| crystal | space group | case | functional | remark | result | experimental value |
|---|---|---|---|---|---|---|
| AsS₂Sb₂ | - | neutral S_Sb (3-fold site) in a sheet, calculated in a cell of 30 atoms | GAM | - | computed width of the largest electronic gap close to E_F 1.199 eV; computed HOMO-LUMO gap 0.000 eV | - |
| S₂Se₃TeZn₆ | P4̄m2 | neutral Va_Zn (site 3 of 3), calculated in a cell of 24 atoms | r²SCAN+D3(BJ)-ATM | doubtful: the moment doesn't fit the electron count, so bands are partly filled on this k-mesh | computed width of the largest electronic gap close to E_F 1.641 eV; computed HOMO-LUMO gap 0.000 eV | - |
| AsH₆NO₄ | I4̄2d | C_N, 1 out of 4 | r2SCAN meta-GGA | doubtful: the cell's symmetry or starting geometry may have kept it from a lower structure | computed width of the largest electronic gap close to E_F 4.574 eV; computed HOMO-LUMO gap 0.000 eV | - |
| Ba2SiO2S2 | P21/m | As substituting for S (5-fold site), 1 in 8 | HSE06 hybrid DFT | - | computed width of the largest electronic gap close to E_F 2.105 eV; computed HOMO-LUMO gap 1.315 eV; net magnetic moment of the simulation cell (spin only) 1 Bohr magnetons; largest local spin magnetic moment μ_spin 0.370 Bohr magnetons | - |
| BrCl₅PtTl₂ | I4mm | neutral Va_Br, calculated in a cell of 36 atoms | DFT (PBEsol) | - | computed width of the largest electronic gap close to E_F 0.560 eV; computed HOMO-LUMO gap 0.560 eV | - |
| PbSSeSn | P2₁/m | - | DFT (PBEsol) | doubtful: the cell's symmetry or starting geometry may have kept it from a lower structure | computed width of the largest electronic gap close to E_F 0.383 eV | - |
| S₂SeTeZn₄ | P4̄m2 | neutral Va_S, calculated in a cell of 32 atoms | r²SCAN0 | - | computed width of the largest electronic gap close to E_F 3.035 eV; computed HOMO-LUMO gap 3.035 eV | - |
| HfZr3O8 | C222 | - | r²SCAN-L | - | computed width of the largest electronic gap close to E_F 4.212 eV; computed HOMO-LUMO gap 4.212 eV | - |
| HgSe₂Te₄Zn₅ | P3 | - | PBEsol+D3(BJ) | - | computed width of the largest electronic gap close to E_F 0.405 eV; computed HOMO-LUMO gap 0.405 eV | - |
| Cs₂F₆KRh | Fm3̄m | - | DD-RSH-CAM | - | computed width of the largest electronic gap close to E_F 9.252 eV; computed HOMO-LUMO gap 9.252 eV | - |
| TlCdF2Cl | P4mm | - | rVV10 | - | computed width of the largest electronic gap close to E_F 2.178 eV; computed HOMO-LUMO gap 2.178 eV | - |
| Rb2PuO2Cl4 | C2/m | - | r2SCAN meta-GGA | doubtful | computed width of the largest electronic gap close to E_F 1.331 eV | - |
| Al₂CS | P4̄m2 | Ge_C, 1 out of 8 | Hartree-Fock | doubtful | computed width of the largest electronic gap close to E_F 5.981 eV | - |
| CuAu-ordered copper indium sulfide | - | Te_S, 1 out of 16 | HISS | - | computed width of the largest electronic gap close to E_F 1.660 eV; computed HOMO-LUMO gap 1.660 eV | undoped CuInS2 (chalcopyrite): band gap = 1.5 eV (direct, rounded value) |
| F₂MgMnO₈P₂V | P1̄ | - | r²SCAN+rVV10 | - | computed width of the largest electronic gap close to E_F 0.886 eV; computed HOMO-LUMO gap 0.000 eV | - |
| BiInNa₂Se₄ | P2/m | - | Hartree-Fock | - | computed width of the largest electronic gap close to E_F 6.889 eV; computed HOMO-LUMO gap 6.889 eV | - |
| WO₃ (tungsten trioxide) | P4̄2₁m | Bi_W, 1 out of 8 | HSE06 hybrid DFT | - | computed width of the largest electronic gap close to E_F 2.634 eV; computed HOMO-LUMO gap 0.000 eV | undoped WO3 (P21/c): band gap = 2.8 eV (approximate) |
| Ge₃Si₄Sn₃ | Cm | P_Ge (next to 1 Ge, 1 Si and 2 Sn), 1 out of 9 | HSE06 hybrid DFT | - | computed width of the largest electronic gap close to E_F 0.648 eV; computed HOMO-LUMO gap 0.000 eV | - |
| CdHgTe₅Zn₃ | P1 | neutral Hgᵢ, calculated in a cell of 30 atoms | HSE06 hybrid DFT | - | computed width of the largest electronic gap close to E_F 0.985 eV; computed HOMO-LUMO gap 0.985 eV | - |
| Br₄Na₂Sn | Cmmm | - | r²SCANh | - | computed width of the largest electronic gap close to E_F 3.461 eV; computed HOMO-LUMO gap 3.461 eV | - |
| S₄Se₃TeZn₈ | P3m1 | P_S (site 3 of 4), 1 out of 12 | r²SCAN50 | doubtful: the run may have ended in a false, metastable or unconverged electronic or spin state | computed width of the largest electronic gap close to E_F 2.594 eV; computed HOMO-LUMO gap 0.000 eV; net magnetic moment of the simulation cell (spin only) 0.000 Bohr magnetons; largest local spin magnetic moment μ_spin 0.166 Bohr magnetons | - |
| Ba₂Nb₂O₇ | C2/m | Sr_Ba, 1 out of 6 | HISS+SOC | - | computed width of the largest electronic gap close to E_F 6.625 eV; computed HOMO-LUMO gap 6.625 eV | - |
| Cd₃HgTe₄ | Pmm2 | neutral Cd_Hg, calculated in a cell of 32 atoms | MN12-SX | - | computed width of the largest electronic gap close to E_F 1.146 eV; computed HOMO-LUMO gap 1.146 eV | Cd0.75Hg0.25Te (alloy, F-43m): optical gap = 1.03 eV (film, electrodeposited, annealed at 300 C, optical absorption) |
| Pb₆SSe₃Te₂ | C2/m | neutral Pbᵢ, calculated in a cell of 36 atoms | r2SCAN meta-GGA | doubtful | computed width of the largest electronic gap close to E_F 0.277 eV | - |
| Nb₃Sb₂Te₅ | I4̄3m | S_Te (4-fold site), 1 out of 20 | HSE06 hybrid DFT | - | computed width of the largest electronic gap close to E_F 1.248 eV; computed HOMO-LUMO gap 1.248 eV | - |
| GeO₅Sr₃ | I4/mcm | B_Ge, 1 out of 4 | DD-PBE0 | - | computed width of the largest electronic gap close to E_F 5.006 eV; computed HOMO-LUMO gap 0.000 eV; net magnetic moment of the simulation cell (spin only) 1 Bohr magnetons; largest local spin magnetic moment μ_spin 0.163 Bohr magnetons | - |
| FrSnBr3 | Pm-3m | neutral Fr interstitial, 35-atom cell | DFT (PBEsol) | - | computed width of the largest electronic gap close to E_F 0.727 eV; computed HOMO-LUMO gap 0.000 eV | - |
| Sb₄Te₃ | R3̄m | - | PBE0 | doubtful | computed width of the largest electronic gap close to E_F 0.288 eV; computed HOMO-LUMO gap 0.288 eV | - |
| H₅MnRb₃ | I4/mcm | neutral Va_Mn, calculated in a cell of 36 atoms | DFT (PBEsol) | not the ground state; doubtful: the cell, or its vacuum, may be too small for this result | computed width of the largest electronic gap close to E_F 0.981 eV; computed HOMO-LUMO gap 0.981 eV | - |
| AgCuAl2S4 | I-42m | Ge substituting for Al, 1 in 8 | HSE06 hybrid DFT | doubtful | computed width of the largest electronic gap close to E_F 0.463 eV; net magnetic moment of the simulation cell (spin only) 0.500 Bohr magnetons; largest local spin magnetic moment μ_spin 0.096 Bohr magnetons | - |
| Li₃As (lithium arsenide) | P6₃/mmc | neutral Va_As, calculated in a cell of 24 atoms | LC-ωPBE | - | computed width of the largest electronic gap close to E_F 1.846 eV; computed HOMO-LUMO gap 0.000 eV | - |
| AsAuS₄ | P1̄ | Sb_S (site 1 of 4), 1 out of 24 | HSE06+D3(BJ) | - | computed width of the largest electronic gap close to E_F 1.164 eV; computed HOMO-LUMO gap 0.000 eV | - |